formula, symmetry, system, theory, remark, result
ReO3-type F₃Sc, -, oxygen atom occupying a fluorine lattice site (O(F)), r2SCAN with HSE06 band edges, -, luminescence band width at 300 K for capture of an electron by the defect with charge 0 0.89 eV
Ba2CrO4, P21/c, "(001) surface, ending in Ba over O, pattern: 2 of 2 that end so", r2SCAN+U, -, site-projected magnetic moment of the outermost Cr atoms 1.47 μB
Ba3TiS5, I4/mcm, -, r2SCAN+rVV10, -, calculated band-gap energy 1.65 eV
9R-CsF₃Ni(101̄1) slab, -, "outermost layer CsF, subsurface Cs, from the bulk band edges", HSE06, -, EA 0.25 eV
O₃V(001) slab, C2/m, "outermost layer half a plane of O, subsurface half a plane of O and 2 O", r2SCAN+rVV10, -, change in distance of the outermost O atoms from the slab midplane on relaxation 0.11 angstrom
bixbyite In₂O₃, Ia3̄, complex formed by fluorine in an interstitial position and a zirconium atom occupying an indium lattice site (Fᵢ–Zr(In)), HSE06, -, (+/0) level relative to the valence band maximum 0.69 eV; (+/0) level's depth below the conduction band minimum 1.91 eV
Ca2Fe3O8, P-1, "(01-1) surface, ending in O over O and Ca, from the bulk band edges", r2SCAN+U, -, E_vac − E_VBM 5.98 eV
rock salt MgO, -, oxygen vacancy (V(O)), HSE06, further charges may be stable, zero-phonon line energy E_ZPL for capture of a hole by the defect with charge 0 3.77 eV; reorganization energy for hole capture by the q = 0 defect 1.23 eV; avg. phonon energy (h⁺ capture at q = 0) 69 meV; lower-bound estimate of the Huang–Rhys parameter S for hole trapping in charge state 0 17.9; crossing-point barrier for nonradiative multiphonon hole capture by the center in charge state 0 1.31 eV; emission maximum assuming radiative hole capture by a center of charge 0 2.54 eV